transition-state theory on optB88-vdW//r2SCAN+rVV10 predicts that the reaction Ge-H* + MoOCl4 → Ge-Cl* + MoHOCl3 on H-capped germanium (100)-(2×1) surface, one H on each atom of the dimers (in-plane cell area 1.28 nm², pressure of the gas 10 Pa) (remark: r2SCAN+rVV10 missed its lab check on sticking probabilities; an electron probably moves on adsorption) has a log10 of the net turnover frequency in s⁻¹ at 150 °C, neglecting competing reactions of 2.5, a log10 of the net turnover frequency in s⁻¹ at 250 °C, neglecting competing reactions of 2.2, a log10 of the net turnover frequency in s⁻¹ at 350 °C, neglecting competing reactions of 1.9 and a log10 of the net turnover frequency in s⁻¹ at 450 °C, neglecting competing reactions of 1.6.